According to DFT (PBEsol), Pb substituting for Sn in cadmium gallium tin arsenide CdGa₂SnAs₄ (#121) (substituted fraction x = 1/5) has a computed HOMO-LUMO energy gap ΔEHL of 0.000 eV.
At the hybrid DFT (HSE06) level, the (11-20) surface of Ni-Cu compound Ni₃Cu (#166) (3.7-Å-thick slab) shows a magnetization M of 0.7 μ_B/atom.
At the SevenNet-l3i5 (machine-learned potential) level, ScZnIn (P-62m) (remark: without LO-TO splitting) shows a top zone-centre optical mode of 174 cm⁻¹.
At the DFT (r2SCAN) level, a neutral vacant C site (9-fold site) in zirconium cobalt carbide ZrCoC (#189) (supercell of 27 atoms) shows an average outward breathing displacement of the defect's nearest neighbours of 0.040 Å and a maximum host-atom displacement of 0.330 Å.
According to hybrid DFT (HSE06), neutral antisite In on the Sc sublattice (site 2 of 2) in ordered YSc₂.₅In₀.₅N₄ (#123) (32-atom simulation cell, with respect to the elemental phases) (remark: doubtful: it includes the strain energy of another functional's geometry) has a formation energy of 4.8 eV.
At the DFT (r2SCAN) level, Ru substituting for Cu in L12 Cu₃Pd (substituted fraction x = 1/24) shows a spin polarisation near the Fermi level of -9.43 %.
At the r2SCAN+D3(BJ)-ATM level, the (10-11) surface of silver tin selenide Ag₄Sn₂Se₅ (#166) (7.2-Å-thick slab) shows a workfunction of 5.3 eV.
At the hybrid DFT (HSE06) level, Cu₂SiSe₃ (#36) shows a volume per atom of 21 Å3/atom.